Simulation summary

Mn₂FeCo (#44) was studied in r²SCAN, where its DOS within ~0.2 eV of EF equals 0.434 states/eV per atom, its average vF equals 4.375 10⁵ m/s, its spin polarisation in the vicinity of the Fermi level equals -32.00 % and its largest on-site spin moment equals 3.681 Bohr magnetons.
VPd2 (Immm) (+2% biaxial strain in the (010) plane) was studied in PBEsol, where its DOS within ~0.2 eV of EF equals 0.853 states/eV per atom, its average vF equals 3.766 10⁵ m/s, its ΔE vs. the undeformed cell equals 6.394 meV per atom and its average in-plane stress (tensile positive) equals 3.487 GPa.
cubic SrVO₃ (+4.5% shear strain between [110] and [001]) was studied in LDA, where its DOS within ~0.2 eV of EF equals 0.304 states/eV per atom.
Fe₄TiSi₃ (#123) (+2% biaxial strain in the (001) plane) was studied in AM05, where its DOS within ~0.2 eV of EF equals 0.259 states/eV per atom.
Within PBEsol, Pt5Sn2 (P4/mmm) (+2% uniaxial strain along [110], other dimensions held) is found to have a DOS within ~0.2 eV of EF of 0.212 states/eV per atom, a ΔE vs. the undeformed cell of 6.383 meV per atom and a uniaxial tensile stress (negative in compression) of 5.616 GPa.
Ir₂Ge₃ (#15) was studied in LAK, where its DOS within ~0.2 eV of EF equals 0.158 states/eV per atom.
Within PBEsol, Mn₃Fe₂Co₂ (#69) (+0.8% uniaxial strain along [001]) is found to have a DOS within ~0.2 eV of EF of 1.579 states/eV per atom, a spin polarisation in the vicinity of the Fermi level of 9.75 %, a largest on-site spin moment of 2.255 Bohr magnetons, a ΔE vs. the undeformed cell of 0.590 meV per atom and a uniaxial tensile stress (negative in compression) of 2.425 GPa.
Within TPSS, IrIn₄ (#229) (remark: doubtful) is found to have a DOS within ~0.2 eV of EF of 0.833 states/eV per atom.